DFT results

When tricarbonyl(trimethylenemethane)ruthenium adsorbed on a full inhibitor layer of hexanethiol (bound by HexSH → C6H13S* + ½ H2; 5.6 per nm²), less one molecule per cell, on bare TiN(100) (1.78 nm² cell) is calculated with r²SCAN+rVV10 (remark: not checked against measurements; its electronic state is in doubt), the E_ads of the molecule (negative = bound) is -0.57 eV.
We ran ωB97M-V/SMD//B3LYP-D4 on the aqueous cleavage of the Si-C bond of Si(OH)3-CH2OH (a cluster model of a low-k film, as made or after a plasma) by F⁻ (3 added explicit waters, c(etchant) = 1 mol/L, along the associative path) (remark: this method missed its lab check) and found that its in vacuo electronic energy contribution to the free energy of activation at 25 °C is -21.0 kJ mol⁻¹, its continuum solvation contribution to ΔG‡ at 25 °C is 87.6 kJ mol⁻¹, its zero-point component ΔE_ZPE of the Gibbs activation energy at 25 °C is 10.2 kJ mol⁻¹, its ΔH‡_thermal (25 °C, excl. ZPE) is -6.7 kJ mol⁻¹ and its −TΔ‡S (25 °C) is 69.3 kJ mol⁻¹.
When the gas-phase reaction WF2Cl4 → WFCl4 + F is calculated with a collision-limit estimate on PBE0-D3(BJ) (remark: not checked against measurements), the log10 of the upper limit to the high-pressure-limit rate constant (s⁻¹) at 200 °C is -23.0, the log10 of the upper limit to the high-pressure-limit rate constant (s⁻¹) at 300 °C is -15.8 and the log10 of the upper limit to the high-pressure-limit rate constant (s⁻¹) at 400 °C is -10.8.
We ran r²SCAN on substitutional P on the N site in wurtzite aluminium nitride [#186] (charge state q = 0) and found that its on-site force constant of P along the softest direction is 22.6 eV/Å², its on-site force constant of P along the intermediate principal axis is 23.9 eV/Å² and its P self-force constant along the stiffest principal axis is 23.9 eV/Å².
We ran BEEF-vdW on rescaled rev-vdW-DF2 geometries on inward migration of atomic hydrogen at the (110) surface of rhodium (1.6 × 10¹⁴ H atoms/cm², migration from the most favorable site no deeper than 2.15 Å to the most favorable one 2.15–4.3 Å deep) and found that its overall activation energy (no ZPE) is 0.40 eV.
We ran GGA-PBEsol on hexagonal MgCo6Ge6 (magnesium cobalt germanide) [#191] (r2SCAN-relaxed structure) and found that its v_F (Fermi-surface average) is 4.69 ×10⁵ m/s.
We ran DD-PBE0 on r²SCAN+rVV10 geometries on perovskite (SrTiO3)_4 containing 1 substitutional Zr at Ti positions (commensurately strained (110) thin film on SrRuO3, film space group P1) (remark: not checked against measurements; for one orientation of the dopants) and found that its calculated E_gap is 3.9 eV.
We ran r²SCAN+rVV10 on the band of the O-H stretch of hydrogen-bonded OH bonded to Si (the higher in wavenumber of 2 such; one mode per cell) at the reacting site before the step O-H* + O-SiCl3* → (O)2SiCl2* + HCl (earlier: SiCl4 binds at O-H and loses Cl as HCl) on amorphous SiO2 surface with 4.1 OH groups per nm² (1.5 nm² surface cell) (remark: one small patch, and a learned potential made the glass) and found that its mean length of the bonds involved in the stretch is 0.965 Å, its Cartesian force constant of the bonded pair projected onto the bond axis is 47.7 eV/Å² and its H-bond length d(H···O) is 2.10 Å.
We ran scalar-relativistic PBE0 on the isolated neutral P–Sb diatomic system (lowest potential curve found, separated-atom asymptote set to zero) (remark: not checked against measurements) and found that its interaction energy at a separation of 0.25 Å is 8121.3 eV, its interaction energy at a separation of 0.3 Å is 5420.1 eV, its interaction energy at a separation of 0.35 Å is 3742.8 eV, its interaction energy at a separation of 0.45 Å is 1903.3 eV, its interaction energy at a separation of 0.5 Å is 1415.1 eV and its interaction energy at a separation of 0.6 Å is 837.9 eV.
We ran LAK + Boltzmann transport with a constant relaxation time on hexagonal intermetallic CaNi2Zn3 [#191] (r2SCAN-relaxed structure) (remark: the same calculation in r2SCAN missed its lab check on Hall coefficients for a constant mean free path; may not be converged; so anisotropic that a polycrystal's value can lie far from the mean) and found that its low-field ordinary Hall constant at 295 K for a field applied along the a direction (positive if hole-like) is 2.10 ×10⁻¹⁰ m³/C, its ordinary weak-field Hall coefficient at 295 K with the field along the c axis (negative for electron-like carriers) is 5.50 ×10⁻¹⁰ m³/C and its direction-averaged ordinary low-field Hall coefficient R_H at 295 K (negative for electrons) is 3.24 ×10⁻¹⁰ m³/C.
When YRuB2 [Pnma] (r2SCAN structure, axes b < a < c) is calculated with GGA-PBEsol, the ballistic conductance per unit area across the (111) plane is 0.369 ×10¹⁵ S/m².
When the step in which adsorbed CH2CHC(O)CHCCC and adsorbed O react to give adsorbed CH2CC(O)CHCCC and adsorbed OH on Ir(211) is calculated with r²SCAN+rVV10//rev-vdW-DF2 (remark: the same calculation in rev-vdW-DF2 missed its lab check; the barrier may be far too high, as the path may not begin at the reactant's lowest pose), the reaction barrier referenced to the separately adsorbed reactants is 2.44 eV.
We ran r²SCAN with HSE06 band edges on substitutional Zn on the Y site in rhombohedral yttrium oxide fluoride [#166] (remark: this method missed its lab check on levels) and found that its zero-phonon line for electron capture in charge state 0 is 5.46 eV, its relaxation energy for electron capture in charge state 0 is 1.06 eV, its mean phonon energy of the q → q − 1 electron-capture transition with q = 0 is 53 meV, its lower bound on the electron–phonon coupling strength (Huang–Rhys S) for electron capture at defect charge 0 is 20.0, its classical barrier height E_b for radiationless electron capture at defect charge 0 is 4.56 eV and its emission linewidth at 300 K for electron capture by the 0 charge state is 0.63 eV.
We ran PBEsol + Boltzmann transport on orthorhombic rhodium monosilicide (remark: the same calculation in r2SCAN missed its lab check) and found that its phonon-limited electron mean free path at 295 K along the a axis, calculated as ρλ divided by the phonon-limited resistivity is 4.09 nm, its electron mean free path λ along b at 295 K, from the ρλ product and the phonon-limited resistivity is 6.02 nm, its phonon-limited electron mean free path at 295 K along the c axis, calculated as ρλ divided by the phonon-limited resistivity is 4.69 nm, its electron mean free path along [100], weighted by contribution to the current, at 295 K is 4.83 nm, its electron mean free path along [010], weighted by contribution to the current, at 295 K is 7.92 nm and its electron mean free path along [001], weighted by contribution to the current, at 295 K is 5.13 nm.
When Ga dopant on the Zn sublattice at the (10-10)-plane 180° domain wall in wurtzite ZnO (IDB* (zigzag) domain wall, total defect charge q = +1, one per 101 Å² of wall area) is calculated with LDA on r²SCAN+rVV10 geometries (remark: not checked against measurements; uncorrected for its images' field, which can attract the wall), the defect–domain-wall binding energy (positive = attractive) is 0.089 eV and the magnitude of the defect energy difference between the two domains is 0.000 eV.
When an O atom (neighbours Zn at 2.05 Å (which has 4 O), In at 2.06 Å (5 O), In at 2.10 Å (4 O), Zn at 2.16 Å (5 O); 3.43 Å from the defect) at an O vacancy holding one H (charge 0; as H on metal; the missing O was bonded to 2 In and 1 Ga; nearest metals In at 1.9 Å, Ga at 2.0 Å, In at 2.2 Å, Zn at 3.9 Å and Zn at 3.9 Å) in InGaZnO4 (amorphous, low density, 5.53 g/cm³) is calculated with LAK on r²SCAN geometries (remark: a learned potential made the glass; this form is never the stable one in HSE06), the s-like net spin within the atom's PAW radius is 0.005 electrons and the p contribution to the atom's net spin in its projector augmented-wave (PAW) sphere is 0.063 electrons.
When SiHN(CH3)2/CoSi2(110) with mixed Co/Si termination is calculated with rev-vdW-DF2, the adsorbate net charge from Bader charge analysis is 0.29 e, the ΔWF on adsorption, 1.21 nm² per adsorbate is -0.71 eV and the largest harmonic frequency of the adsorbed species is 3029 cm⁻¹.
When gaseous ScH(OMe)2 (name: hydridodimethoxoscandium) is calculated with ωB97X-D3(BJ), the E_ZPE is 2.394 eV.
When an In atom (neighbours O at 2.07, 2.07, 2.11, 2.16 and 2.36 Å; nearest metal Zn at 3.11 Å; 2.34 Å from the defect) at an O vacancy (charge +2; the missing O was bonded to 4 In; nearest metals In at 2.0 Å, In at 2.1 Å, In at 2.3 Å, In at 2.6 Å and In at 3.4 Å) in amorphous In-Zn-O with In:Zn = 2:1 is calculated with r²SCAN (remark: not checked against measurements; a learned potential made the glass; without the cell's charged background, about 0.2 eV higher per unit of positive charge; with the core hole its sign may differ), the initial-state In 1s core-level shift (CLS) from the mean In binding energy in the defect-free film is 0.25 eV and the initial-state contribution to the In 1s binding energy shift, referenced to the same atom with no defect present is 0.49 eV.
When one H2 molecule in amorphous GeS2 (at one cell's bottleneck, in a ring of 9 Ge and 9 S atoms, centred 2.64 Å from the nearest atom of the undisturbed glass, closest contact H to S 2.81 Å) is calculated with r²SCAN on r²SCAN+rVV10 geometries (remark: not checked against measurements; a learned potential made the glass; one of the path's saddles is unconfirmed, so the barrier may be too low), the overall permeation barrier along the optimal minimum-energy path (MEP) through the glass, referenced to the isolated gas species is 0.21 eV and the migration energy E_m (deepest site to the peak of the lowest-barrier path across the glass) is 0.23 eV.
We ran ωB97M-V without VV10//ωB97X-D3(BJ) on gaseous Zr(NH2)(NMe2) (name: amido(dimethylamido)zirconium) (remark: a ground state's spin is unsure; spin-contaminated) and found that its μ is 0.96 D.
We ran HSE on one N atom replacing one O atom in amorphous In-Ga-Zn oxide (In:Ga:Zn atomic ratio 1:3:2) (on a threefold-coordinated O site with Ga (1.86, 1.89 Å) and In (2.19 Å) neighbors in the pristine host) (remark: a learned potential made the glass; not checked against measurements, and a related check on crystals missed; a single hole may be bound too weakly; one site in one model) and found that its E_CBM - E(0/−1) is 1.73 eV and its E(0/−1) - E_VBM is 1.08 eV.
We ran ωB97M-V//r²SCAN+rVV10 on the reaction Mo(CO)6 → Mo(CO)5* + CO at a full inhibitor layer of 1,3-dimethylimidazol-2-ylidene (bound by IMe → IMe*; 0.9 per nm²) on amorphous Al2O3 with 7.2 OH per nm² (1.11 nm² cell) (remark: not checked against measurements; one patch of a glass that a learned potential made; the slab has a lower form) and found that its apparent activation energy relative to the separated reactants is 0.22 eV, its E_TS − E_IS, with the adsorbed state as initial state (IS) is 1.12 eV, its ΔE_rxn (separated reactants → adsorbed products) is -0.45 eV and its ΔE_rxn (separated reactants → separated products) is -0.23 eV.
We ran GGA-PBEsol on the step along [1-10] on the (110) surface of WSi2 (C11b structure, unreconstructed, one layer high, from the vicinal (2 2 -1) surface with terraces 15.6 Å wide, lowest-energy edge termination in PBEsol at midway chemical potentials, whose least coordinated atom is Si with 5 neighbours, with 1 more Si atom per period than the crystal and its terraces would have, for the W atom with 9 neighbours within 3.13 Å) and found that its outward relaxation perpendicular to the vicinal surface relative to the bulk-terminated position is -0.05 Å, its average change from bulk in the lengths of bonds to neighboring atoms is -0.9 % and its mean energy of the filled d states (E_F set to zero) is -2.61 eV.
When an As dangling bond (backed by one As, one Ga and one In) near the interface of Al2O3 on As-terminated In0.5Ga0.5As(001) (0.9 Å into the In0.5Ga0.5As from interface 1, the upper As-terminated (001) face of In0.5Ga0.5As against Al2O3) is calculated with HSE (remark: one site in one model; the carrier is trapped on other atoms nearby; this method failed its lab check on Si and SiC), the defect transition level (0/-1) above E_V of In0.5Ga0.5As is 0.14 eV, the E_CBM(In0.5Ga0.5As) − ε(0/-1) is 0.38 eV, the ε(0/-1) − E_VBM, a-Al2O3 is 4.21 eV and the E_C − E_t (0/-1, a-Al2O3) is 1.22 eV.
When a vacancy–B defect pair (V_Mg–B_Mg) in cubic magnesia [#225] (energetically preferred configuration in each charge state) is calculated with HSE (remark: not checked against measurements), the lowest diagonal component of the elastic dipole tensor in its principal axes, for charge state -1 and a Fermi level at the valence band edge (positive if it swells the crystal) is -2.7 eV, the middle principal elastic dipole moment at charge -1, Fermi level at VBM (sign convention: positive expands the crystal) is 0.8 eV and the largest principal value of the elastic dipole tensor in charge state -1 with the Fermi level at the VBM (positive for lattice expansion) is 8.1 eV.
We ran binary-encounter-Bethe (BEB) theory on Hartree-Fock orbitals with an ωB97M-V threshold on gaseous GaH3(thf) (name: trihydrido(tetrahydrofuran)gallium) (remark: not checked against measurements) and found that its total electron-impact ionization cross section Q_ion(10 eV) is 0.0331 Å², its total electron-impact ionization cross section Q_ion(12 eV) is 0.729 Å², its total electron-impact ionization cross section Q_ion(15 eV) is 2.06 Å², its total electron-impact ionization cross section Q_ion(20 eV) is 5.11 Å², its total electron-impact ionization cross section Q_ion(30 eV) is 9.89 Å² and its total electron-impact ionization cross section Q_ion(50 eV) is 14.1 Å².
When a three-Ga-backed N dangling-bond trap near the Al2O3-on-Al0.25Ga0.75N(0001) interface (1.0 Å into the Al0.25Ga0.75N from interface 2, the N face, (000-1), of Al0.25Ga0.75N against Al2O3, total charge 0, reaction: N• + H2 → N-H + H) is calculated with r²SCAN (remark: one path at one site in one model; not checked against measurements), the E_FS relative to neutral DB + H2(g) is -0.01 eV and the reaction energy at infinite separation of reactants and products is -0.10 eV.
When one Ga atom on free-standing monolayer h-BN with a 21.8° tilt boundary of pentagons and heptagons, with B-B bonds is calculated with RPBE on r²SCAN+rVV10 geometries (remark: the same calculation in r2SCAN+rVV10 missed its lab check), the binding energy at the global-minimum site with respect to the free atom, positive if bound is 0.61 eV, the saddle-point energy for permeation relative to the free atom is 3.98 eV, the relative energy of the deepest site (zero: adatom on pristine sheet) is -0.69 eV and the E_TS for penetration vs. adatom on the pristine sheet is 3.91 eV.
We ran DD-PBE0 on self-trapped holes (a peroxide at charge +2) in amorphous In-Ga-Zn oxide (In:Ga:Zn = 3:1:1) (on atoms within a few Å of an O site at the top of the valence band, originally bonded to Zn at 1.96 Å, In at 1.99 Å, In at 2.23 Å, Fermi level at the conduction band minimum, against the perfect film) (remark: a learned potential made the glass; not checked against measurements, and a related check on crystals missed; one site in one model) and found that its formation energy at charge +2 is 3.33 eV.
When [Fe(H2O)6]^2+ + NH2OH <=> [Fe(NH2OH)(H2O)5]^2+ + H2O (aqueous) (ligand, in any protonation state: hydroxylamine) is calculated with PBE0-D3(BJ)/SMD//B3LYP-D4 with 12 explicit outer waters (remark: the same calculation in ωB97M-V/SMD missed its lab check; the method's mean absolute error on like measurements is 2.2 log units), the lg K for complex formation at 25 °C is 5.6.
When the gas-phase reaction SnH3(vinyl) → SnH3 + vinyl is calculated with PBE0-D3(BJ) (remark: not checked against measurements), the BDE at 298 K is 305.8 kJ mol⁻¹ and the entropy change of the reaction at 298 K and 1 bar is 161 J/(mol K).